DFT results

[HSE06//r²SCAN+rVV10] (0001) face of 4H-SiC, each outermost silicon atom capped by one OH, after exchanging 3.1 OH per square nanometer for chlorine, reaction OH(surface) + 1/2 Cl2(g) → Cl(surface) + 1/2 O2(g) + 1/2 H2(g), 0.98 nm² cell (remark: r2SCAN+rVV10 missed its lab check on metals; on the hexagonally stacked one of this polytype's two terraces; the starting surface has a lower form): cumulative average reaction energy up to this coverage, starting from zero = 2.10 eV
[rev-vdW-DF2//r²SCAN+rVV10] initially bare wurtzite ZnO(10-10) after substitution of 8.9 O/nm² by S, reaction O(surface) + H2S(g) → S(surface) + H2O(g), 1.34 nm² cell (remark: not checked against measurements; a rebuilt layer, which a real surface needn't reach): cumulative average reaction energy up to this coverage, starting from zero = -0.87 eV, mean ΔE_rxn from 6.0 nm⁻² up to this coverage = -0.79 eV
[r²SCAN+rVV10] initially clean Cu(110) after adsorption of 22.3 O atoms per nm², reaction H2O(g) → O(surface) + H2(g), 0.72 nm² cell (remark: this method missed its lab check; a rebuilt layer, which a real surface needn't reach; r2SCAN+rVV10's magnetism here may be an artefact): cumulative average reaction energy up to this coverage, starting from zero = 0.88 eV
[r²SCAN+rVV10] initially clean Si(100)-p(2×2) with buckled dimers after adsorption of 1.7 F atoms per nm², reaction 1/2 F2(g) → F(surface), 1.18 nm² cell (remark: this method missed its lab check on metals): cumulative average reaction energy up to this coverage, starting from zero = -4.86 eV
[rev-vdW-DF2//r²SCAN+rVV10] bare InP(110) following hydrogen adsorption, 1.4 × 10¹⁴ cm⁻² H added, reaction H(g) → H(surface), 1.47 nm² cell (remark: r2SCAN+rVV10 missed its lab check on metals): cumulative average reaction energy up to this coverage, starting from zero = -2.65 eV
[RPBE//r²SCAN+rVV10] initially clean W(110) after adsorption of 3.5 Cl atoms per nm², reaction 1/2 Cl2(g) → Cl(surface), 0.85 nm² cell (remark: r2SCAN+rVV10 missed its lab check): cumulative average reaction energy up to this coverage, starting from zero = -2.34 eV, mean ΔE_rxn from 1.2 nm⁻² up to this coverage = -2.34 eV
[RPA@PBEsol//r²SCAN+rVV10] HF-adsorbed β-Si3N4(0001) (5.3 HF per nm², starting termination 6.0 F and 6.0 NH per nm²), reaction HF(g) → HF(surface, split or whole), 1.50 nm² cell (remark: not checked against measurements; a rebuilt layer, which a real surface needn't reach): cumulative average reaction energy up to this coverage, starting from zero = -0.83 eV
[rev-vdW-DF2//r²SCAN+rVV10] initially bare cubic TaN(100), after replacing 7.8 N per nm² by O, reaction N(surface) + 1/2 O2(g) → O(surface) + 1/2 N2(g), 0.77 nm² cell (remark: not checked against measurements; a rebuilt layer, which a real surface needn't reach; the starting surface has a lower form): cumulative average reaction energy up to this coverage, starting from zero = -2.42 eV
[rev-vdW-DF2//r²SCAN+rVV10] Cl-substituted hydroxylated β-Ga2O3(010) (8.7 OH/nm² replaced, out of 5.8 terminal and 5.8 bridging OH/nm²), reaction OH(surface) + 1/2 Cl2(g) → Cl(surface) + 1/2 O2(g) + 1/2 H2(g), 1.37 nm² cell (remark: not checked against measurements; a rebuilt layer, which a real surface needn't reach): cumulative average reaction energy up to this coverage, starting from zero = 1.42 eV
[rev-vdW-DF2//r²SCAN+rVV10] rearranged configuration of the OH-covered amorphous Al2O3 surface after exchange of 1.8 OH groups per nm² for F, reaction OH(surface) + 1/2 F2(g) → F(surface) + 1/2 O2(g) + 1/2 H2(g), 1.11 nm² cell (remark: not checked against measurements; one patch of a glass that a learned potential made): cumulative average reaction energy up to this coverage, starting from zero = -0.78 eV
[rev-vdW-DF2//r²SCAN+rVV10] initially bare Al(100), after adsorbing 3.1 O per nm², reaction H2O(g) → O(surface) + H2(g), 1.27 nm² cell (remark: r2SCAN+rVV10 missed its lab check; a rebuilt layer, which a real surface needn't reach): cumulative average reaction energy up to this coverage, starting from zero = -2.16 eV
[rev-vdW-DF2//r²SCAN+rVV10] bare TiN(100) following hydrogen adsorption, 5.6 × 10¹⁴ cm⁻² H added, reaction 1/2 H2(g) → H(surface), 0.71 nm² cell (remark: not checked against measurements; a rebuilt layer, which a real surface needn't reach): cumulative average reaction energy up to this coverage, starting from zero = 0.16 eV, mean ΔE_rxn from 2.8 nm⁻² up to this coverage = 0.01 eV